According to r²SCAN, a complex of As at the Si position and the O interstitial in 4H-SiC (polytype 4H, defect charge +1, positions: Si (4-fold C coordination, 1.88-1.89 Å) and C (4-fold Si coordination, 1.88-1.90 Å)) has a Bader charge of one C atom 2.8 Å from the defect center of -2.75 e, a Bader charge of one C atom 2.9 Å from the defect center of -2.26 e, a Bader charge of one C atom 3.0 Å from the defect center of -2.70 e, a Bader charge of one Si atom 3.0 Å from the defect center of 2.73 e, a Bader charge of one Si atom 3.2 Å from the defect center of 2.73 e and a Bader charge of one C atom 3.5 Å from the defect center of -2.71 e.